Relaxed structures from a DFT study of interstitial W at the perfect screw dislocation in Si (Fd-3m)

They can include metastable forms and reference structures, such as a clean host or a free molecule. Learned potentials proposed many of the starting structures, and made any amorphous part.

The defect in the dipole's cell (Si576W), relaxed in r2SCAN:
577
Lattice="20.3435 -18.8596 1.9249 19.8426 18.8596 -1.9245 0 0 15.3992" pbc="T T T"
Si 28.891 9.812 -0.948
Si 13.283 8.967 -0.692
Si 26.656 9.073 -0.728
Si 13.279 6.611 -0.627
Si 15.504 9.77 -0.553
Si 24.411 13.009 -0.574
Si 17.763 5.875 -0.46
Si 24.439 5.926 -0.526
Si 19.973 9.039 -0.494
Si 22.195 9.844 -0.533
Si 15.503 12.127 -0.521
Si 22.188 12.203 -0.486
Si 17.719 12.939 -0.459
Si 19.982 6.682 -0.448
Si 17.791 3.521 -0.319
Si 17.694 15.299 -0.346
Si 19.907 16.107 -0.301
Si 19.838 18.459 -0.063
Si 13.57 -0.452 0.048
Si 15.734 0.364 -0.029
Si 39.039 0.403 -0.003
Si 5.594 0.442 0.079
W 34.558 1.181 0.186
Si 28.793 0.538 0.289
Si 24.65 -3.502 0.395
Si 13.504 -2.811 0.359
Si 5.484 2.786 0.356
Si 34.492 3.572 0.38
Si 26.872 -2.692 0.541
Si 11.319 -3.701 0.643
Si 7.717 3.51 0.606
Si 11.306 -6.02 0.719
Si 32.271 2.614 0.677
Si 7.71 5.885 0.701
Si 29.143 -6.671 0.836
Si 30.017 6.664 0.863
Si 30.021 9.024 0.929
Si 9.055 -6.688 1.047
Si 9.925 6.653 1.048
Si 9.924 9.017 0.969
Si 31.354 -5.898 1.178
Si 27.762 6.004 1.182
Si 12.159 9.763 1.189
Si 25.546 9.849 1.243
Si 31.353 -3.522 1.28
Si 12.204 2.679 1.348
Si 27.75 3.685 1.263
Si 14.409 5.845 1.345
Si 25.545 12.213 1.301
Si 6.763 -2.664 1.378
Si 16.632 6.644 1.439
Si 23.324 6.707 1.409
Si 16.626 9.001 1.389
Si 23.319 9.064 1.374
Si 18.845 9.809 1.428
Si 14.376 12.912 1.389
Si 4.543 -3.487 1.498
Si 33.578 -2.795 1.527
Si 25.566 2.795 1.539
Si 14.425 3.487 1.492
Si 21.105 5.901 1.483
Si 18.835 12.167 1.465
Si 21.055 12.969 1.461
Si 10.285 -0.548 1.601
Si 18.916 2.734 1.639
Si 21.128 3.545 1.618
Si 21.025 15.323 1.596
Si 25.505 0.435 1.843
Si 33.344 -0.463 1.862
Si 23.339 -0.382 1.919
Si 2.189 0.418 1.9
Si 12.404 0.355 1.882
Si 18.989 0.384 1.904
Si 16.782 -0.432 1.954
Si 6.675 -0.339 2.025
Si 35.751 0.312 2.022
Si 19.154 -16.115 2.186
Si 21.365 -15.304 2.201
Si 21.281 -3.539 2.208
Si 16.832 -2.785 2.185
Si 21.347 -12.949 2.33
Si 19.09 -6.699 2.337
Si 21.309 -5.893 2.347
Si 14.62 -3.589 2.289
Si 23.492 -2.724 2.255
Si 35.597 2.705 2.296
Si 4.359 3.575 2.282
Si 14.66 -12.954 2.44
Si 16.905 -12.214 2.364
Si 23.565 -12.147 2.406
Si 16.877 -9.855 2.422
Si 23.566 -9.789 2.439
Si 19.1 -9.055 2.378
Si 14.631 -5.944 2.42
Si 25.792 -6.625 2.513
Si 10.154 -2.772 2.51
Si 12.41 -9.089 2.624
Si 25.786 -8.981 2.576
Si 12.416 -6.74 2.631
Si 28.045 -3.492 2.585
Si 31.142 3.502 2.646
Si 28.03 -5.861 2.701
Si 8.812 2.869 2.652
Si 31.146 5.859 2.726
Si 28.811 0.558 2.811
Si 8.71 0.563 2.928
Si 28.892 9.827 2.908
Si 7.935 -5.868 3.037
Si 11.059 5.85 3.041
Si 32.504 -6.746 3.103
Si 28.895 2.863 3.108
Si 26.661 9.074 3.15
Si 7.947 -3.498 3.153
Si 30.254 -2.764 3.23
Si 11.061 3.484 3.181
Si 13.283 6.635 3.228
Si 26.66 6.718 3.165
Si 13.277 8.997 3.163
Si 24.438 5.932 3.333
Si 19.971 9.032 3.349
Si 15.504 9.78 3.297
Si 22.192 9.837 3.312
Si 15.495 12.137 3.327
Si 24.409 12.999 3.263
Si 34.701 -3.591 3.444
Si 17.757 5.867 3.387
Si 19.977 6.675 3.395
Si 22.187 12.195 3.359
Si 17.717 12.933 3.403
Si 36.923 -2.821 3.536
Si 3.392 -2.717 3.478
Si 15.565 2.698 3.473
Si 17.781 3.511 3.525
Si 24.453 3.577 3.461
Si 17.695 15.287 3.535
Si 22.244 2.767 3.565
Si 19.905 16.106 3.557
Si 26.774 -0.34 3.715
Si 3.238 -0.377 3.814
Si 15.606 0.356 3.829
Si 22.292 0.416 3.831
Si 39.095 0.394 3.828
Si 19.834 18.457 3.828
Si 13.381 -0.459 3.93
Si 36.909 -0.48 3.855
Si 20.102 -0.403 3.858
Si 5.404 0.437 3.895
Si 32.492 0.377 3.916
Si 22.492 -16.093 4.097
Si 17.988 -15.351 4.123
Si 17.952 -3.569 4.125
Si 20.164 -2.755 4.103
Si 24.638 -3.487 4.242
Si 13.49 -2.804 4.208
Si 30.378 -0.546 4.159
Si 5.472 2.795 4.207
Si 18 -12.995 4.277
Si 24.687 -12.93 4.333
Si 20.222 -12.183 4.264
Si 20.219 -9.824 4.306
Si 22.442 -9.018 4.348
Si 15.755 -6.725 4.332
Si 22.438 -6.659 4.298
Si 17.974 -5.924 4.256
Si 34.476 3.495 4.263
Si 13.533 -12.238 4.444
Si 15.758 -9.083 4.365
Si 24.661 -5.85 4.394
Si 26.858 -2.666 4.362
Si 26.909 -12.149 4.504
Si 13.538 -9.883 4.502
Si 26.911 -9.794 4.517
Si 11.258 -3.525 4.458
Si 32.27 2.69 4.473
Si 7.657 3.686 4.492
Si 11.265 -5.9 4.556
Si 7.67 6.005 4.567
Si 29.148 -6.684 4.692
Si 30.015 6.661 4.712
Si 29.14 -9.043 4.764
Si 9.93 9.026 4.82
Si 30.017 9.022 4.778
Si 9.05 -6.668 4.905
Si 9.922 6.668 4.893
Si 31.4 -6.021 5.018
Si 27.8 5.886 5.044
Si 31.412 -3.701 5.095
Si 27.802 3.511 5.146
Si 12.16 9.774 5.066
Si 25.53 9.874 5.092
Si 6.773 -2.697 5.196
Si 12.214 2.649 5.226
Si 14.409 5.832 5.192
Si 16.627 8.998 5.235
Si 23.312 9.067 5.225
Si 25.53 12.227 5.155
Si 4.552 -3.504 5.332
Si 14.434 3.469 5.345
Si 21.096 5.906 5.332
Si 16.632 6.639 5.288
Si 23.314 6.71 5.26
Si 18.852 9.797 5.276
Si 18.848 12.152 5.312
Si 14.384 12.911 5.253
Si 21.065 12.969 5.307
Si 33.598 -2.814 5.384
Si 8.692 0.533 5.448
Si 25.573 2.786 5.39
Si 21.043 15.326 5.442
Si 18.907 2.736 5.485
Si 21.118 3.552 5.465
Si 33.656 -0.459 5.729
Si 6.573 -0.372 5.727
Si 18.969 0.384 5.73
Si 25.687 0.441 5.659
Si 16.779 -0.435 5.757
Si 23.462 -0.374 5.76
Si 2.198 0.416 5.801
Si 35.815 0.368 5.791
Si 12.302 0.324 5.876
Si 19.142 -16.118 6.012
Si 21.363 -15.315 6.038
Si 16.825 -2.785 6.025
Si 14.615 -3.594 6.134
Si 21.289 -3.531 6.062
Si 23.505 -2.716 6.113
Si 35.667 2.71 6.097
Si 4.353 3.574 6.135
Si 21.35 -12.959 6.176
Si 16.878 -12.214 6.225
Si 19.098 -9.052 6.232
Si 19.093 -6.695 6.191
Si 21.313 -5.887 6.2
Si 14.654 -13.011 6.332
Si 23.57 -12.155 6.254
Si 16.876 -9.857 6.276
Si 23.564 -9.799 6.287
Si 14.631 -5.948 6.261
Si 12.405 -9.087 6.448
Si 25.791 -9.015 6.419
Si 12.408 -6.73 6.433
Si 25.786 -6.653 6.356
Si 28.009 -3.501 6.406
Si 8.823 2.755 6.358
Si 28.012 -5.867 6.544
Si 10.163 -2.882 6.504
Si 31.11 3.493 6.492
Si 31.131 5.86 6.579
Si 30.358 -0.577 6.679
Si 10.267 -0.576 6.779
Si 28.889 9.818 6.756
Si 7.917 -5.863 6.897
Si 30.258 -2.886 6.936
Si 11.042 5.846 6.884
Si 32.505 -6.731 7.002
Si 7.915 -3.497 7.033
Si 11.03 3.479 7.003
Si 26.651 6.727 6.967
Si 13.285 8.965 7.009
Si 26.654 9.075 6.972
Si 28.902 2.762 7.094
Si 13.28 6.61 7.073
Si 15.505 9.769 7.146
Si 24.412 13.009 7.126
Si 17.764 5.875 7.239
Si 24.437 5.927 7.174
Si 19.975 9.036 7.206
Si 22.195 9.844 7.166
Si 15.507 12.125 7.178
Si 22.189 12.203 7.215
Si 17.729 12.919 7.243
Si 34.709 -3.594 7.309
Si 3.418 -2.721 7.319
Si 15.581 2.706 7.333
Si 24.448 3.572 7.308
Si 19.983 6.68 7.251
Si 36.919 -2.787 7.404
Si 22.237 2.766 7.406
Si 17.792 3.521 7.38
Si 17.715 15.269 7.363
Si 19.919 16.101 7.4
Si 32.391 0.321 7.601
Si 22.288 0.413 7.635
Si 19.867 18.453 7.643
Si 13.57 -0.452 7.748
Si 3.379 -0.377 7.672
Si 20.081 -0.403 7.684
Si 26.658 -0.373 7.706
Si 36.877 -0.437 7.689
Si 15.735 0.364 7.67
Si 39.065 0.387 7.707
Si 5.601 0.442 7.775
Si 20.155 -2.753 7.949
Si 22.482 -16.091 7.953
Si 18.035 -15.338 7.981
Si 17.943 -3.564 7.972
Si 28.773 0.537 7.988
Si 18.012 -12.984 8.122
Si 20.23 -12.18 8.11
Si 22.438 -6.663 8.147
Si 17.966 -5.921 8.105
Si 24.644 -3.505 8.095
Si 13.504 -2.811 8.059
Si 5.487 2.786 8.051
Si 34.522 3.473 8.081
Si 24.689 -12.93 8.191
Si 20.223 -9.824 8.154
Si 15.751 -9.081 8.216
Si 22.444 -9.02 8.196
Si 15.746 -6.724 8.183
Si 24.661 -5.863 8.241
Si 26.865 -2.696 8.238
Si 13.519 -12.223 8.294
Si 11.318 -3.701 8.343
Si 32.306 2.646 8.251
Si 7.719 3.51 8.303
Si 26.904 -12.129 8.402
Si 13.521 -9.86 8.353
Si 26.908 -9.778 8.394
Si 11.306 -6.02 8.419
Si 7.711 5.885 8.4
Si 29.146 -6.67 8.537
Si 29.144 -9.034 8.615
Si 30.013 6.672 8.568
Si 30.021 9.031 8.633
Si 9.054 -6.684 8.749
Si 9.926 6.654 8.748
Si 9.926 9.018 8.669
Si 31.364 -5.908 8.881
Si 27.76 6.007 8.88
Si 12.162 9.76 8.89
Si 25.546 9.85 8.944
Si 31.359 -3.536 8.974
Si 12.203 2.678 9.048
Si 27.747 3.689 8.963
Si 14.409 5.844 9.045
Si 25.544 12.214 9.002
Si 6.763 -2.665 9.078
Si 16.633 6.643 9.139
Si 23.324 6.707 9.11
Si 16.627 8.998 9.088
Si 23.318 9.065 9.075
Si 18.848 9.802 9.13
Si 14.384 12.907 9.092
Si 4.543 -3.487 9.198
Si 33.587 -2.804 9.24
Si 25.564 2.794 9.239
Si 14.425 3.486 9.192
Si 21.105 5.902 9.184
Si 18.84 12.157 9.169
Si 21.056 12.967 9.163
Si 10.285 -0.548 9.301
Si 18.916 2.735 9.34
Si 21.128 3.546 9.32
Si 21.027 15.321 9.303
Si 33.479 -0.461 9.547
Si 25.498 0.435 9.543
Si 23.334 -0.382 9.619
Si 2.209 0.417 9.597
Si 12.404 0.354 9.582
Si 18.989 0.385 9.604
Si 35.701 0.359 9.612
Si 16.782 -0.431 9.654
Si 6.675 -0.34 9.726
Si 19.157 -16.122 9.876
Si 21.369 -15.305 9.896
Si 21.28 -3.54 9.908
Si 16.832 -2.784 9.885
Si 35.657 2.707 9.95
Si 21.348 -12.95 10.028
Si 19.089 -6.7 10.037
Si 21.307 -5.894 10.047
Si 14.62 -3.589 9.989
Si 23.49 -2.723 9.955
Si 4.367 3.577 9.978
Si 16.88 -12.22 10.071
Si 23.567 -12.147 10.104
Si 16.875 -9.862 10.123
Si 23.566 -9.789 10.137
Si 19.097 -9.057 10.079
Si 14.632 -5.943 10.12
Si 14.656 -13.024 10.162
Si 25.792 -6.627 10.212
Si 10.153 -2.772 10.21
Si 12.411 -9.086 10.326
Si 25.786 -8.982 10.275
Si 12.416 -6.739 10.332
Si 28.041 -3.496 10.281
Si 31.159 3.473 10.303
Si 28.029 -5.862 10.4
Si 8.811 2.868 10.352
Si 31.154 5.84 10.414
Si 28.795 0.568 10.492
Si 8.709 0.562 10.63
Si 28.894 9.825 10.613
Si 7.934 -5.867 10.74
Si 11.058 5.85 10.741
Si 32.511 -6.749 10.807
Si 28.905 2.869 10.801
Si 7.946 -3.498 10.855
Si 30.254 -2.78 10.912
Si 11.06 3.483 10.881
Si 13.283 6.634 10.929
Si 26.661 6.718 10.866
Si 13.277 8.996 10.865
Si 26.662 9.074 10.85
Si 24.439 5.931 11.034
Si 15.505 9.776 10.997
Si 22.192 9.837 11.014
Si 15.499 12.13 11.028
Si 24.408 12.999 10.965
Si 17.757 5.868 11.087
Si 19.977 6.675 11.098
Si 19.971 9.031 11.053
Si 22.187 12.195 11.061
Si 17.717 12.934 11.1
Si 34.719 -3.598 11.153
Si 36.94 -2.817 11.221
Si 3.393 -2.718 11.181
Si 15.564 2.698 11.174
Si 17.78 3.512 11.226
Si 24.459 3.577 11.164
Si 17.69 15.289 11.227
Si 22.248 2.767 11.267
Si 19.899 16.108 11.26
Si 36.919 -0.473 11.438
Si 26.771 -0.34 11.413
Si 3.24 -0.377 11.519
Si 15.606 0.356 11.528
Si 22.292 0.416 11.533
Si 39.105 0.385 11.521
Si 19.827 18.459 11.529
Si 13.381 -0.459 11.629
Si 20.102 -0.402 11.559
Si 5.406 0.437 11.597
Si 32.511 0.353 11.609
Si 22.503 -16.093 11.791
Si 18.033 -15.345 11.836
Si 17.952 -3.569 11.825
Si 20.164 -2.754 11.804
Si 30.375 -0.554 11.789
Si 24.64 -3.485 11.942
Si 13.49 -2.803 11.907
Si 5.471 2.796 11.907
Si 34.516 3.481 11.929
Si 18.009 -12.989 11.972
Si 24.691 -12.929 12.031
Si 20.229 -12.179 11.963
Si 20.222 -9.822 12.005
Si 22.444 -9.016 12.048
Si 15.756 -6.726 12.032
Si 22.44 -6.657 11.997
Si 17.974 -5.924 11.955
Si 13.537 -12.24 12.132
Si 15.757 -9.083 12.064
Si 24.662 -5.848 12.092
Si 26.861 -2.665 12.061
Si 32.304 2.671 12.143
Si 26.913 -12.146 12.203
Si 13.538 -9.887 12.201
Si 26.914 -9.791 12.216
Si 11.257 -3.524 12.157
Si 7.656 3.686 12.192
Si 11.264 -5.898 12.255
Si 7.669 6.005 12.266
Si 29.153 -6.678 12.391
Si 30.025 6.636 12.41
Si 29.143 -9.038 12.463
Si 9.929 9.026 12.52
Si 30.023 9.005 12.477
Si 9.051 -6.67 12.608
Si 9.921 6.668 12.593
Si 31.407 -6.009 12.715
Si 27.803 5.885 12.743
Si 31.427 -3.686 12.789
Si 27.82 3.512 12.848
Si 12.157 9.777 12.766
Si 25.531 9.873 12.793
Si 6.772 -2.696 12.899
Si 12.213 2.649 12.926
Si 14.408 5.832 12.892
Si 16.627 8.998 12.937
Si 23.312 9.066 12.926
Si 25.53 12.226 12.855
Si 4.551 -3.503 13.036
Si 14.433 3.469 13.045
Si 21.097 5.906 13.033
Si 16.632 6.639 12.989
Si 23.315 6.709 12.961
Si 18.849 9.802 12.977
Si 18.843 12.159 13.014
Si 14.382 12.902 12.951
Si 21.062 12.971 13.009
Si 33.625 -2.81 13.095
Si 25.587 2.786 13.091
Si 21.038 15.328 13.144
Si 8.69 0.533 13.151
Si 18.907 2.736 13.185
Si 21.119 3.551 13.166
Si 33.699 -0.462 13.424
Si 6.571 -0.372 13.431
Si 18.969 0.384 13.431
Si 25.693 0.441 13.361
Si 35.87 0.361 13.373
Si 16.779 -0.434 13.457
Si 23.466 -0.373 13.46
Si 2.192 0.415 13.505
Si 12.301 0.324 13.575
Si 19.18 -16.124 13.715
Si 21.387 -15.312 13.736
Si 16.825 -2.785 13.725
Si 35.733 2.671 13.715
Si 14.615 -3.594 13.834
Si 21.291 -3.53 13.762
Si 23.508 -2.715 13.813
Si 4.355 3.574 13.838
Si 21.359 -12.956 13.874
Si 16.885 -12.215 13.921
Si 19.1 -9.05 13.931
Si 19.094 -6.694 13.89
Si 21.314 -5.886 13.899
Si 14.664 -13.021 14.013
Si 23.577 -12.151 13.953
Si 16.879 -9.857 13.974
Si 23.569 -9.795 13.986
Si 14.631 -5.948 13.96
Si 12.404 -9.085 14.142
Si 25.795 -9.011 14.119
Si 12.406 -6.729 14.131
Si 25.79 -6.648 14.055
Si 28.018 -3.493 14.107
Si 8.821 2.756 14.059
Si 28.016 -5.862 14.243
Si 10.163 -2.882 14.204
Si 31.162 3.443 14.218
Si 30.312 -0.562 14.265
Si 31.142 5.824 14.279
Si 10.267 -0.576 14.48
Si 7.917 -5.863 14.597
Si 30.269 -2.868 14.627
Si 11.041 5.847 14.584
Si 32.5 -6.727 14.702
Si 7.916 -3.497 14.733
Si 11.029 3.479 14.703
Si 26.654 6.724 14.667
Si 28.923 2.765 14.801
Si 34.703 -3.611 15.016
Si 3.413 -2.72 15.021
Si 15.581 2.706 15.032
Si 24.452 3.571 15.006
Si 36.893 -2.776 15.079
Si 22.24 2.765 15.105
Si 22.29 0.413 15.335
Si 3.37 -0.376 15.376
Si 20.083 -0.404 15.384
Si 26.674 -0.368 15.408
Si 36.853 -0.431 15.369
Si 32.254 0.302 15.353
Si 20.156 -2.754 15.649
Si 22.485 -16.091 15.658
Si 18.07 -15.344 15.676
Si 17.943 -3.564 15.671
Si 18.023 -12.99 15.813
Si 20.237 -12.177 15.806
Si 22.441 -6.661 15.847
Si 17.966 -5.92 15.804
Si 24.689 -12.93 15.892
Si 20.226 -9.822 15.852
Si 15.752 -9.081 15.912
Si 22.447 -9.017 15.896
Si 15.746 -6.724 15.882
Si 24.664 -5.86 15.94
Si 13.511 -12.218 15.958
Si 13.52 -9.854 16.046
Si 26.904 -12.129 16.102
Si 26.907 -9.778 16.094
Si 29.142 -9.035 16.315
